Crystal & Symmetry & System & Functional & Result & measured \\
\hline
CsCl-type MnZn & - & +0.8% biaxial strain in the (001) plane & optB88-vdW & density of states within about 0.4 eV of the Fermi level 0.681 states/eV per atom; largest spin moment on one atom 3.276 μB & unstrained Mn0.50Zn0.50 (alloy, β1, CsCl type, Pm-3m): ordered moment 3.4 μB (for Mn, canted, total Mn moment, neutron diffraction) \\
Sr$_{2}$TiSnO$_{6}$ & I4/m, tetragonal & -1.6% uniaxial strain along [100] & r2SCANh & theoretical band gap 4.5 eV & - \\